Computed values

NbTeS4 (space group Cmc21) was studied in vdW-DF3-opt2, where its theoretical band gap equals 0.00 eV. In the lab, ZnDyCsTe3 (Cmcm) shows a band gap of 2.12 eV (orthorhombic, approximate) and a band gap of 2.12 eV (approximate value). ZnDyCsTe₃ (space group Cmcm, no. 63) was studied in HSE06 (remark: 4f levels left out), where its theoretical least direct gap equals 2.09 eV and its theoretical band gap with spin-orbit coupling equals 1.83 eV.